Relaxed structures from a DFT study of Al substituting for Mo at the coincidence interface of tetragonal MoSi2(110) with β-Si3N4(0001)

They can include metastable forms and reference structures, such as a clean host or a free molecule. Learned potentials proposed many of the starting structures, and made any amorphous part.

A slab (AlMo17N32Si60), relaxed in r2SCAN with the first 23 atoms held:
110
Lattice="6.7653 3.9183 0 -6.7868 3.9183 0 0 0 36.77" pbc="T T F"
N -0.237 2.461 15.292
N -4.623 2.764 15.269
Si 3.913 4.116 15.349
N -2.154 6.42 15.278
Si 1.504 2.248 15.356
Si 1.093 5.274 15.412
N 2.167 3.876 15.477
N 2.047 1.276 16.677
Si -4.085 3.576 16.692
N 4.467 5.071 16.654
Si -1.153 2.476 16.771
N -2.33 3.887 16.775
N 0.05 5.395 16.824
Si -1.728 5.633 16.766
Si 1.743 1.267 18.424
Si 4.189 4.919 18.395
Si -0.14 4.968 18.615
Si -2.494 3.752 18.793
Mo 1.912 6.416 18.927
Mo -0.333 2.449 19.139
Si 2.005 3.74 19.099
Si 6.443 3.812 19.066
Mo -2.563 6.351 19.054
N 1.356 3.975 6.378
Al 2.989 4.885 6.501
Si 1.163 2.253 6.593
Si 5.255 4.194 6.574
N -0.501 1.753 6.737
N -1.016 6.434 6.761
N 2.02 6.473 6.812
Si 0.577 5.54 6.913
N -2.407 3.851 7.933
N 1.937 1.411 8.03
Si -4.195 3.658 8.031
Si -1.386 2.392 8.121
N 4.328 4.853 8.108
Si -1.602 5.433 8.179
N 0.032 5.034 8.45
Si 1.424 2.218 9.525
N -0.354 2.359 9.535
N -4.65 2.835 9.556
N 2.16 3.826 9.564
Si 3.892 3.999 9.58
N -2.154 6.329 9.561
Si 1.14 5.252 9.694
N 1.918 1.373 10.98
Si -1.321 2.409 11.002
Si -4.129 3.681 10.993
N -2.356 3.853 10.966
N 4.416 4.883 10.994
Si -1.632 5.47 11.026
N 0.131 5.309 11.105
Si 1.449 2.242 12.446
N -0.318 2.407 12.427
N -4.617 2.831 12.439
N -2.126 6.352 12.441
N 2.164 3.866 12.485
Si 3.925 4.051 12.463
Si 1.122 5.302 12.528
N 1.955 1.381 13.876
Si -1.287 2.442 13.896
Si -4.109 3.679 13.878
N -2.344 3.873 13.918
N 4.434 4.926 13.872
N 0.119 5.309 13.946
Si -1.642 5.501 13.901
Si -3.728 3.095 21.123
Si 3.068 1.778 21.208
Si 5.295 3.091 21.205
Si 0.799 5.725 21.203
Mo 0.808 0.473 21.288
Si -1.468 1.789 21.251
Si 0.804 3.097 21.254
Mo -1.461 4.402 21.275
Mo 3.046 4.419 21.295
Si 1.932 1.136 23.492
Mo -0.325 2.438 23.524
Mo 4.186 2.449 23.517
Si -2.578 3.759 23.455
Si 1.942 3.761 23.469
Si 6.458 3.756 23.463
Si -0.346 5.05 23.479
Si 4.177 5.055 23.505
Mo 1.925 6.367 23.525
Si -1.448 1.805 25.746
Si 3.078 1.789 25.741
Si 0.795 3.104 25.744
Si 5.32 3.087 25.739
Mo 0.808 0.492 25.775
Si -3.719 3.097 25.765
Mo -1.458 4.405 25.756
Mo 3.062 4.4 25.777
Si 0.802 5.715 25.765
Si 1.919 1.133 28.02
Mo -0.334 2.463 28.004
Si 1.951 3.759 28.024
Si 6.464 3.766 28.023
Si 4.172 5.044 28.021
Mo -2.583 6.347 28.002
Si -2.556 3.77 28.066
Si -0.361 5.04 28.058
Mo 1.925 6.364 28.051
Mo 0.782 0.539 30.186
Si -1.433 1.766 30.218
Si 3.052 1.822 30.212
Si 0.816 3.069 30.215
Si 5.303 3.124 30.217
Mo 3.088 4.352 30.186
Si -3.778 3.058 30.329
Si 0.866 5.752 30.329

A slab (Mo18N32Si60), relaxed in r2SCAN with the first 23 atoms held:
110
Lattice="6.7653 3.9183 0 -6.7868 3.9183 0 0 0 36.77" pbc="T T F"
N -0.237 2.461 15.292
N -4.623 2.764 15.269
Si 3.913 4.116 15.349
N -2.154 6.42 15.278
Si 1.504 2.248 15.356
Si 1.093 5.274 15.412
N 2.167 3.876 15.477
N 2.047 1.276 16.677
Si -4.085 3.576 16.692
N 4.467 5.071 16.654
Si -1.153 2.476 16.771
N -2.33 3.887 16.775
N 0.05 5.395 16.824
Si -1.728 5.633 16.766
Si 1.743 1.267 18.424
Si 4.189 4.919 18.395
Si -0.14 4.968 18.615
Si -2.494 3.752 18.793
Mo 1.912 6.416 18.927
Mo -0.333 2.449 19.139
Si 2.005 3.74 19.099
Si 6.443 3.812 19.066
Mo -2.563 6.351 19.054
N 1.425 3.704 6.273
N -1.626 6.564 6.718
N 2.036 6.597 6.734
N -0.558 1.716 6.756
Si 1.062 2.24 6.835
Si 1.209 5.208 6.906
Si 5.289 4.209 7.056
Si -4.189 3.625 7.994
N -2.398 3.926 7.956
N 1.9 1.385 8.07
Si -1.597 5.528 8.059
Si -1.427 2.511 8.175
N 4.39 4.967 8.271
N 0.106 5.173 8.255
Si 1.437 2.251 9.561
N -0.331 2.454 9.558
N -4.634 2.848 9.559
N 2.151 3.86 9.561
Si 3.892 4.018 9.613
Si 1.12 5.306 9.633
N -2.129 6.345 9.563
N 1.923 1.386 10.995
Si -1.318 2.433 11.014
Si -4.122 3.686 10.984
N -2.358 3.865 10.99
N 4.425 4.899 11.032
Si -1.638 5.487 11.002
N 0.126 5.321 11.064
N -0.312 2.421 12.442
N -4.626 2.838 12.437
N -2.123 6.356 12.445
Si 1.453 2.252 12.453
N 2.167 3.873 12.493
Si 3.932 4.057 12.472
Si 1.118 5.307 12.498
N 1.956 1.384 13.885
Si -1.29 2.445 13.894
Si -4.111 3.68 13.869
N -2.347 3.874 13.932
N 4.436 4.93 13.889
N 0.122 5.309 13.94
Si -1.639 5.501 13.889
Si -3.727 3.094 21.124
Si 5.297 3.089 21.207
Si -3.718 5.695 21.209
Si 0.799 5.722 21.201
Mo 0.808 0.473 21.291
Si -1.466 1.788 21.253
Si 0.806 3.095 21.254
Mo -1.461 4.4 21.274
Mo 3.048 4.416 21.296
Si 1.934 1.135 23.497
Mo -0.325 2.44 23.528
Mo 4.189 2.444 23.522
Si -2.577 3.756 23.455
Si 1.942 3.759 23.473
Si 6.459 3.753 23.468
Si -0.343 5.049 23.478
Si 4.179 5.054 23.509
Mo 1.926 6.365 23.515
Si -3.718 3.095 25.745
Si 0.804 5.714 25.747
Mo 0.812 0.485 25.767
Si -1.443 1.796 25.76
Si 3.075 1.794 25.755
Si 0.801 3.095 25.758
Si 5.319 3.092 25.753
Mo -1.456 4.404 25.764
Mo 3.06 4.403 25.769
Si 1.925 1.127 28.037
Mo -0.322 2.444 28.009
Mo 4.196 2.443 28.009
Si -2.568 3.759 28.037
Si 1.949 3.759 28.041
Si 6.466 3.759 28.039
Si -0.345 5.046 28.035
Si 4.172 5.047 28.038
Mo 1.926 6.362 28.006
Mo 0.813 0.484 30.199
Mo -1.457 4.402 30.199
Mo 3.06 4.403 30.2
Si -1.427 1.811 30.274
Si 3.09 1.81 30.273
Si -3.735 3.076 30.272
Si 0.782 3.076 30.275
Si 5.3 3.076 30.274
Si 0.821 5.729 30.27
